Computed values

* trigonal LaAl2Si2 in P-3m1, +3% biaxial strain in the (0001) plane, other dimensions held: HSE06 lowest optical phonon at the zone centre (negative if imaginary) 129.6 cm⁻¹
* trigonal CaRhPtO6 in P312: PET-OMat-S (machine-learned potential) lowest optical phonon at the zone centre (negative if imaginary) 162.8 cm⁻¹
* wolframite-type InNbO4, +3% shear strain between [100] and [010]: CAM-B3LYP lowest optical phonon at the zone centre (negative if imaginary) 120.2 cm⁻¹
* 4H-ZnS in P63mc, at 2.5 GPa: PBEsol lowest optical phonon at the zone centre (negative if imaginary) 51.45 cm⁻¹, mean lattice thermal conductivity at 300 K 35.06 W/(m K), lattice thermal conductivity across the c axis at 300 K 35.81 W/(m K), lattice thermal conductivity along the c axis at 300 K 33.56 W/(m K), mean lattice thermal conductivity at 300 K with a single isotope of each element 40.25 W/(m K) [expt.: ZnS (phase not stated) at ambient pressure: thermal conductivity = 27 W/(m K) (polycrystal, CVD, multispectral grade), thermal conductivity = 0.27 W/(cm K) (300 K, pulse method); ZnS (wurtzite, P63mc) at ambient pressure: thermal conductivity = 27 W/(m K) (in the basal plane)]
* V2Al in Cmcm: PET-MAD-S 1.6 (machine-learned potential) lowest optical phonon at the zone centre (negative if imaginary) 158.9 cm⁻¹
* orthorhombic CrB4 in Immm, -0.8% biaxial strain in the (001) plane: r2SCAN lowest optical phonon at the zone centre (negative if imaginary) 402.9 cm⁻¹
* Ti5W3 in Cmmm: PBEsol lowest optical phonon at the zone centre (negative if imaginary) 38.36 cm⁻¹
* cubic BNbO4 in F-43m, +1% biaxial strain in the (001) plane: r2SCAN lowest optical phonon at the zone centre (negative if imaginary) 29.48 cm⁻¹, mean electronic relative permittivity 2.699, long-wavelength refractive index (mean over directions) 1.643, birefringence (extraordinary less ordinary index) -0.017
* In6P3AsSb2 in P3m1: PBEsol lowest optical phonon at the zone centre (negative if imaginary) 24.12 cm⁻¹, mean lattice thermal conductivity at 300 K 8.341 W/(m K), lattice thermal conductivity across the c axis at 300 K 9.657 W/(m K), mean lattice thermal conductivity at 300 K with a single isotope of each element 8.366 W/(m K)
* costibite CoSbS in Pmn21: r2SCAN lowest optical phonon at the zone centre (negative if imaginary) 120.7 cm⁻¹
* trigonal LaScNi2Sn2 in P-3m1, +1.5% shear strain between [11-20] and [0001]: PBEsol lowest optical phonon at the zone centre (negative if imaginary) 90.04 cm⁻¹
* monoclinic CoPt2Ni in P2/m, -1.2% biaxial strain in the (001) plane: r2SCAN lowest optical phonon at the zone centre (negative if imaginary) 76.93 cm⁻¹